With HSE06, we obtain for ZnIn2GeAs4 in I-42m an average volume per atom of 25.5 A^3/atom.
Calculations on HZO in P21 (superlattice period 2 + 2) with PET-OMat-S+D3(BJ) (machine-learned potential) yield an average volume per atom of 11.3 A^3/atom.
With r2SCAN, we obtain for AlGaSnBi2 in P4/mmm (2 + 2 superlattice) (remark: doubtful: it relaxed to a cell whose proportions differ from the given one's by over 8%) an average volume per atom of 27.2 A^3/atom.
Calculations on CdHgSSe in R3m with PBEsol yield an average volume per atom of 26.9 A^3/atom.